Computed values

Formula  Space group  Theory  Result
YNiNbO5  Pbam  r2SCAN+U  density 5.58 g/cm³; energy above competing phases 153 meV/atom
Ni2Sc2O5  P-3m1  r2SCAN+U  net magnetic moment 0.0 μB per atom
TaReB  Pmma  r2SCAN meta-GGA  volume 12 Å³ per atom
Ba4Zn3Fe2Si3O16  P1  r2SCAN meta-GGA  net magnetic moment 0.0 μB per atom
CaTiO2  R-3m  r2SCAN+U  shear modulus 85 GPa; Young's modulus 211 GPa
YBiIrO5  P-1  r2SCAN+rVV10  density 9.00 g/cm³; cohesive energy 5.53 eV/atom
Sc3ZrO5N  I212121  r2SCAN+rVV10  formation energy -3.5 eV per atom
Ra2ThO4  Pbam  HSE06 hybrid DFT  calculated least direct gap 4.33 eV; density 8.72 g/cm³; energy above competing phases -3 meV/atom